{"formula": "Mg₃PCl₃", "sg": "Pm-3m", "xc": "r2SCAN meta-GGA", "calculated density [g/cm³]": 2.481, "average nearest-neighbor distance [Å]": 2.601, "lattice parameter along the a axis [Å]": 5.201, "⟨d_NN⟩ (Mg site, 6-fold coordination) [Å]": 2.601}
{"formula": "ordered LuSi₀.₂₅Ge₀.₇₅S", "sg": "I-42m", "xc": "r2SCAN meta-GGA", "calculated density [g/cm³]": 7.636, "average nearest-neighbor distance [Å]": 2.668, "lattice parameter along the a axis [Å]": 5.208, "length of lattice vector c [Å]": 17.22, "average distance d_avg from Ge to the 4 nearest atoms [Å]": 2.604, "average distance d_avg from Si to the 4 nearest atoms [Å]": 2.604}